r²SCAN predicts that Ag3 Ba1 Sn2 (C2/m) has an imaginary part of the interband dielectric function at 0.5 eV of 49, an imaginary part of the interband dielectric function at 0.75 eV of 27, an imaginary part of the interband dielectric function at 1 eV of 19, an imaginary part of the interband dielectric function at 1.25 eV of 18, an imaginary part of the interband dielectric function at 1.5 eV of 17 and an imaginary part of the interband dielectric function at 2 eV of 15.
r²SCAN gives C15 HfCo2 (Fd-3m) an imaginary part of the interband dielectric function at 0.5 eV of 50, an imaginary part of the interband dielectric function at 0.75 eV of 50, an imaginary part of the interband dielectric function at 1 eV of 49, an imaginary part of the interband dielectric function at 1.25 eV of 42, an imaginary part of the interband dielectric function at 1.5 eV of 37 and an imaginary part of the interband dielectric function at 2 eV of 35.
r²SCAN gives Al1 Mo4 W1 (C2/m) an imaginary part of the interband dielectric function at 3 eV of 25 and an imaginary part of the interband dielectric function at 5 eV of 18.
r²SCAN gives Fe1 Pt5 Ti4 (P4/mmm) an imaginary part of the interband dielectric function at 3 eV of 16 and an imaginary part of the interband dielectric function at 5 eV of 11.